Crystal  System  Method  Remark  Result
single gas-phase pair of neutral V atoms  lowest-lying state found, measured from the free-atom dissociation limit  scalar-relativistic PBE0  not checked against measurements  interaction energy at a separation of 0.5 Å 998.3 eV; interaction energy at a separation of 0.6 Å 525.6 eV; interaction energy at a separation of 0.7 Å 279.8 eV; interaction energy at a separation of 0.8 Å 155.3 eV; interaction energy at a separation of 0.9 Å 88.38 eV; interaction energy at a separation of 1 Å 50.80 eV
isolated neutral Cr–Rb atom pair  lowest-lying state found, measured from the free-atom dissociation limit  scalar-relativistic CCSD(T)  not checked against measurements; less sure, as one determinant describes the pair poorly  interaction energy at a separation of 1 Å 124.1 eV; interaction energy at a separation of 2.2 Å 1.125 eV; interaction energy at a separation of 2.4 Å 0.315 eV; interaction energy at a separation of 2.6 Å -0.175 eV; interaction energy at a separation of 2.8 Å -0.471 eV
isolated neutral Br–Sn atom pair  lowest-lying state found, measured from the free-atom dissociation limit  scalar-relativistic r2SCAN  not checked against measurements  interaction energy at a separation of 0.7 Å 870.8 eV; interaction energy at a separation of 0.8 Å 531.9 eV; interaction energy at a separation of 0.9 Å 325.6 eV; interaction energy at a separation of 1 Å 204.1 eV; interaction energy at a separation of 1.1 Å 131.6 eV; interaction energy at a separation of 1.2 Å 86.67 eV
isolated neutral Br–La atom pair  lowest-lying state found, measured from the free-atom dissociation limit  scalar-relativistic r2SCAN  not checked against measurements; r2SCAN's free La atom has a configuration that isn't the lowest in CCSD(T)  interaction energy at a separation of 1.1 Å 162.5 eV; interaction energy at a separation of 1.2 Å 111.7 eV; interaction energy at a separation of 1.3 Å 76.63 eV; interaction energy at a separation of 1.4 Å 51.96 eV; interaction energy at a separation of 1.5 Å 34.93 eV; interaction energy at a separation of 1.6 Å 22.72 eV
isolated neutral Sb–Lu atom pair  lowest-lying state found, measured from the free-atom dissociation limit  scalar-relativistic LDA  not checked against measurements  interaction energy at a separation of 1.5 Å 32.47 eV; interaction energy at a separation of 1.6 Å 20.81 eV; interaction energy at a separation of 1.8 Å 7.521 eV; interaction energy at a separation of 2 Å 1.089 eV; interaction energy at a separation of 2.2 Å -1.938 eV; interaction energy at a separation of 2.4 Å -3.120 eV
an isolated pair of neutral Li and Br atoms  lowest electronic state found, relative to the separate atoms  scalar-relativistic MP2  not checked against measurements  interaction energy at a separation of 1.6 Å -1.667 eV; interaction energy at a separation of 1.8 Å -3.553 eV
isolated neutral He–Xe atom pair  lowest-lying state found, measured from the free-atom dissociation limit  scalar-relativistic ωB97M-V  the same calculation in r2SCAN missed its lab check on noble gases' repulsion below 80 eV  interaction energy at a separation of 2.4 Å 0.417 eV; interaction energy at a separation of 2.6 Å 0.201 eV; interaction energy at a separation of 2.8 Å 0.092 eV; interaction energy at a separation of 3 Å 0.039 eV; interaction energy at a separation of 3.25 Å 0.011 eV
an isolated pair of neutral Ne and Sc atoms  lowest electronic state found, relative to the separate atoms  scalar-relativistic LDA  not checked against measurements  interaction energy at a separation of 1.5 Å 4.713 eV; interaction energy at a separation of 1.6 Å 2.846 eV; interaction energy at a separation of 1.8 Å 1.036 eV; interaction energy at a separation of 2 Å 0.424 eV; interaction energy at a separation of 2.2 Å 0.186 eV; interaction energy at a separation of 2.4 Å 0.093 eV